the fourth transition state in the aqueous cleavage of the Ge-N bond of GeF3-NHGe(OH)3 (a cluster model of the oxidised surface of a nitride of Ge) by HCl (3 further explicit waters, etchant at 1 mol/L, its parts already together, associative path; at this point: H transfer) was studied in ωB97M-V/SMD//B3LYP-D4, where its Ge–N(leaving group) Wiberg bond index equals 0.46, its net atomic charge of the germanium centre from intrinsic atomic orbitals equals 1.67 e and its IAO-derived partial atomic charge on the N being displaced equals -0.87 e.

the third intermediate in the aqueous cleavage of the Ge-N bond of GeF3-NHGe(OH)3 (a cluster model of the oxidised surface of a nitride of Ge) by water (3 further explicit waters, in pure water, associative path; at this point: adduct) was studied in ωB97M-V/SMD//B3LYP-D4, where its Ge–N(leaving group) Wiberg bond index equals 0.59, its net atomic charge of the germanium centre from intrinsic atomic orbitals equals 1.86 e, its IAO-derived partial atomic charge on the N being displaced equals -0.90 e and its Ge–O Wiberg index for the newly created bond equals 0.76.